Computed values

We ran RPBE on a (001)-oriented surface of scheelite-type potassium perruthenate (remark: relaxed again to a c axis 11% longer than its try's) and found that its H adsorption energy (RPBE) is -0.50 eV, its *CH3 adsorption energy ΔE from RPBE is 0.74 eV and its RPBE adsorption energy of H relative to that of CH3 is -1.24 eV. We ran RPBE on monoclinic Ti3SnO8 (titanium tin oxide) (P2/m) and found that its H adsorption energy (RPBE) is 0.07 eV. We ran RPBE on a (01-12)-oriented surface of rhombohedral ordered Hf0.375Zr0.625N (R-3m) and found that its H adsorption energy (RPBE) is -0.25 eV, its N adsorption energy (RPBE) is 0.64 eV and its difference in energy of adsorption (H minus N) at the GGA-RPBE level is -0.894 eV. When the (0001) surface of Sr2PtZn (R3m) is calculated with RPBE, the H adsorption energy (RPBE) is -0.409 eV, the *CO adsorption energy ΔE from RPBE is -0.45 eV and the RPBE adsorption energy of H relative to that of CO is 0.04 eV. We ran RPBE on the (112) surface of Ca5Ge3 (I4/mcm) and found that its H adsorption energy (RPBE) is -0.62 eV. When a (011)-oriented surface of orthorhombic Hf-V-Ga compound Hf3V2Ga6 (Pmmn) is calculated with RPBE, the H adsorption energy (RPBE) is -0.75 eV. When a (20-1)-oriented surface of monoclinic V5Se4 (vanadium selenide) (C2/m) is calculated with RPBE, the H adsorption energy (RPBE) is 0.47 eV, the S adsorption energy (RPBE) is -0.08 eV and the difference in energy of adsorption (H minus S) at the GGA-RPBE level is 0.55 eV. We ran RPBE on the (110) surface of Pd3As (I-4) and found that its H adsorption energy (RPBE) is -0.05 eV, its O adsorption energy (RPBE) is 1.94 eV and its difference in energy of adsorption (H minus O) at the GGA-RPBE level is -1.99 eV. We ran RPBE on a (110)-oriented surface of tetragonal Ti5In2Sb (titanium indium antimonide) (I4/mcm) (slab: large) and found that its H adsorption energy (RPBE) is -0.82 eV, its *OH adsorption energy ΔE from RPBE is -1.685 eV and its RPBE adsorption energy of H relative to that of OH is 0.87 eV. When the (101) surface of FeCo2Al4 (I4/mmm) is calculated with RPBE, the H adsorption energy (RPBE) is -0.57 eV. When the (100) surface of RhTe2 (Pa-3) is calculated with RPBE, the H adsorption energy (RPBE) is -0.04 eV, the *OH adsorption energy ΔE from RPBE is 0.84 eV and the RPBE adsorption energy of H relative to that of OH is -0.88 eV. We ran RPBE on a (10-11)-oriented surface of rhombohedral Sr-Ni-Ga compound Sr3Ni3Ga4 (R3m) and found that its H adsorption energy (RPBE) is -0.47 eV, its *CO adsorption energy ΔE from RPBE is -1.841 eV and its RPBE adsorption energy of H relative to that of CO is 1.37 eV. When a (130)-oriented surface of orthorhombic Ti3GaN (titanium gallium nitride) (Cmcm) is calculated with RPBE, the H adsorption energy (RPBE) is -1.035 eV. We ran RPBE on the (111) surface of L12 MnNi3 (Pm-3m) and found that its H adsorption energy (RPBE) is -0.49 eV, its *OH adsorption energy ΔE from RPBE is -0.13 eV and its RPBE adsorption energy of H relative to that of OH is -0.37 eV. We ran RPBE on a (001)-oriented surface of orthorhombic Ti4GeN2 (Cmcm) (slab: large) and found that its H adsorption energy (RPBE) is -1.20 eV. We ran RPBE on a (110)-oriented surface of orthorhombic NiSi (nickel monosilicide) (Pmmn) and found that its H adsorption energy (RPBE) is 0.32 eV, its *OH adsorption energy ΔE from RPBE is -0.27 eV and its RPBE adsorption energy of H relative to that of OH is 0.59 eV. When the (001) surface of NaMn2N3 (Cmc21) is calculated with RPBE, the H adsorption energy (RPBE) is -0.28 eV, the *OH adsorption energy ΔE from RPBE is -0.45 eV and the RPBE adsorption energy of H relative to that of OH is 0.17 eV. We ran RPBE on tetragonal Zr4Co4Si7 (zirconium cobalt silicide) (I4/mmm) (remark: −0.82 eV and −0.84 eV on other faces) and found that its H adsorption energy (RPBE) is -1.065 eV. When orthorhombic Nb-Co compound Nb5Co (Cmmm) is calculated with RPBE, the H adsorption energy (RPBE) is -0.79 eV, the *OH adsorption energy ΔE from RPBE is -1.56 eV and the RPBE adsorption energy of H relative to that of OH is 0.77 eV. When the (131) surface of LaPdSn2 (Cmcm) is calculated with RPBE, the H adsorption energy (RPBE) is 0.12 eV. When a (210)-oriented surface of orthorhombic HfWSi (hafnium tungsten silicide) (Pnma) is calculated with RPBE, the H adsorption energy (RPBE) is -0.93 eV. We ran RPBE on a (310)-oriented surface of orthorhombic Ni3Sn2Sb (nickel tin antimonide) (Cmcm) (slab: large) and found that its H adsorption energy (RPBE) is -0.38 eV, its *CO adsorption energy ΔE from RPBE is -1.18 eV and its RPBE adsorption energy of H relative to that of CO is 0.80 eV. We ran RPBE on the (021) surface of YPd (Cmcm) (slab: large) and found that its H adsorption energy (RPBE) is -0.745 eV. We ran RPBE on a (11-20)-oriented surface of trigonal Ba5V5O14 (barium vanadium oxide) (P-3m1) and found that its H adsorption energy (RPBE) is -0.74 eV, its *CH3 adsorption energy ΔE from RPBE is 0.09 eV and its RPBE adsorption energy of H relative to that of CH3 is -0.83 eV. When the (100) surface of Mo3Ir (Pm-3n) is calculated with RPBE, the H adsorption energy (RPBE) is -0.58 eV, the *OH adsorption energy ΔE from RPBE is -1.026 eV and the RPBE adsorption energy of H relative to that of OH is 0.45 eV. When a (11-20)-oriented surface of hexagonal LiPt3B (lithium platinum boride) (P-62m) is calculated with RPBE, the H adsorption energy (RPBE) is -0.65 eV, the S adsorption energy (RPBE) is -1.675 eV and the difference in energy of adsorption (H minus S) at the GGA-RPBE level is 1.03 eV. We ran RPBE on a (211)-oriented surface of tetragonal HfZr4N4 (hafnium zirconium nitride) (I4/m) (slab: large) and found that its H adsorption energy (RPBE) is -1.18 eV. When cubic Ir-Be compound IrBe (Pm-3m) is calculated with RPBE, the H adsorption energy (RPBE) is -0.53 eV. We ran RPBE on a (131)-oriented surface of orthorhombic Mn5B6 (manganese boride) (Cmmm) and found that its H adsorption energy (RPBE) is -0.52 eV, its *OH adsorption energy ΔE from RPBE is -0.60 eV and its RPBE adsorption energy of H relative to that of OH is 0.08 eV. When cubic La-Mg-Al compound La6Mg22Al (Fm-3m) is calculated with RPBE, the H adsorption energy (RPBE) is -0.84 eV. When the (110) surface of Fe7Ni (Im-3m) is calculated with RPBE, the H adsorption energy (RPBE) is -0.55 eV, the *OH adsorption energy ΔE from RPBE is -0.59 eV and the RPBE adsorption energy of H relative to that of OH is 0.04 eV. When tetragonal Al2BiAs (aluminum bismuth arsenide) (I-42d) is calculated with RPBE (remark: relaxed again to a volume 10% larger than its try's), the H adsorption energy (RPBE) is 0.55 eV.